We ran HSE06-D3(BJ)//r2SCAN+rVV10 with a CCSD(T) cluster correction on the etch step (*O)SiF3 + FNO(g) → *ONO + SiF4(g) (FNO breaking the last Si-O back bond; once the site has reacted with 2 HF) on amorphous SiO2 slab terminated with OH at an areal density of 4.1 nm⁻² (at the Si that starts bonded to F at 1.56, F at 1.57, F at 1.57 and O at 1.60 Å, whose 1.60 Å bond breaks, 1.45 nm² cell) (remark: r2SCAN+rVV10 missed its lab check on barriers; a lower path may exist; one patch of a glass that a learned potential made; one site of one small amorphous model; the surface is metastable, as it has a lower form) and found that its ΔE‡ relative to the adsorbed reactants is 0.39 eV, its transition-state energy relative to the separated reactants is 0.03 eV, its reverse activation energy from an intermediate is 0.33 eV and its overall E_a (max. rise from any state to a later one, incl. desorption) is 0.39 eV.

We ran HSE06-D3(BJ)//r2SCAN+rVV10 on the etch step CH2F2(g) → CH2F (on 1 Si) + F (on 1 Si) (CH2F2 breaking its C-F bond) on bare Si(100), with buckled dimers (p(2×2)) (1.18 nm² cell) (remark: not checked against measurements) and found that its ΔE‡ relative to the adsorbed reactants is 0.36 eV, its transition-state energy relative to the separated reactants is 0.13 eV and its overall activation barrier ΔE‡ (largest uphill difference between any state and a subsequent one) is 0.36 eV.